(201)-oriented Au1 Bi1 Te1 surface (space group C2/m) | r2SCAN+rVV10 | surface formation energy 0.31 J m⁻²
(001)-oriented Na1 O1 Rb1 surface (space group P4/nmm) | DFT-r2SCAN | surface formation energy 0.22 J m⁻²
(011)-oriented In1 Y2 surface (space group P6<sub>3</sub>/mmc) | DFT-r2SCAN | surface formation energy 1.12 J m⁻²
(01-12)-oriented hexagonal lanthanum(III) oxide surface (space group P-3m1) | DFT-r2SCAN | surface formation energy 0.87 J m⁻²
MgIn2S4 (space group Imma), (011) surface | DFT (LDA) | surface formation energy 0.69 J m⁻²
Ba<sub>3</sub>V<sub>2</sub>O<sub>8</sub> (barium orthovanadate) (space group R-3m), (01-15) surface plane | r2SCAN+rVV10 | surface formation energy 0.80 J m⁻²
(311)-oriented Lu2 O4 Pd1 surface (space group Cmce) | DFT-r2SCAN (remark: may be polar) | surface formation energy 1.61 J m⁻²
(103)-oriented Ge10 Sc11 surface (space group I4/mmm) | DFT-r2SCAN | surface formation energy 1.29 J m⁻²
(201)-oriented Ir2 Mn1 surface (space group Cmmm) | DFT-r2SCAN | surface formation energy 2.57 J m⁻²
(0001)-oriented Al2 B2 Na2 O7 surface (space group P-31c) | DFT-r2SCAN | surface formation energy 0.43 J m⁻²
(0001)-oriented Pd3 Zr7 surface (space group P6<sub>3</sub>mc) | DFT-r2SCAN | surface formation energy 1.78 J m⁻²
LiB<sub>6</sub> (lithium hexaboride) (space group Pm-3m), (211) surface plane | DFT-r2SCAN | surface formation energy 1.45 J m⁻²
(10-1)-oriented Fe1 Ge1 Si30 surface (space group P1), no spin | DFT-r2SCAN (remark: perhaps lowered by a distortion) | surface formation energy 1.43 J m⁻²
(131)-oriented Al1 S6 Y3 surface (space group Cmc2<sub>1</sub>) | r2SCAN+rVV10 | surface formation energy 0.85 J m⁻²
(100)-oriented Ge1 Li2 Pb1 S4 surface (space group I-42m) | r2SCAN+rVV10 | surface formation energy 0.58 J m⁻²
(010)-oriented Ga1 Ge1 Hf1 surface (space group Cmcm) | DFT-r2SCAN | surface formation energy 1.18 J m⁻²
(112)-oriented B1 Ga1 Nb4 surface (space group P4/mcc) | DFT-r2SCAN | surface formation energy 2.61 J m⁻²
(011)-oriented C1 F1 La1 N2 surface (space group Cmcm) | DFT-r2SCAN | surface formation energy 0.81 J m⁻²
Hf3ZnN (space group Cmcm), (010) surface | DFT-r2SCAN | surface formation energy 2.20 J m⁻²
(332)-oriented Fe8 Mn1 surface (space group I4/mmm) | DFT-r2SCAN | surface formation energy 2.49 J m⁻²
(010)-oriented As1 Ga1 S1 Zn1 surface (space group Pmn2<sub>1</sub>) | DFT-r2SCAN | surface formation energy 0.48 J m⁻²
Fe3Al2Ge (space group P63/mmc), (10-13) surface | DFT-r2SCAN | surface formation energy 1.70 J m⁻²
(100)-oriented antiperovskite Mg<sub>3</sub>SbN surface | DFT-r2SCAN | surface formation energy 1.03 J m⁻²
TiSb<sub>2</sub> (titanium diantimonide) (space group I4/mcm), (112) surface plane | DFT-r2SCAN | surface formation energy 0.84 J m⁻²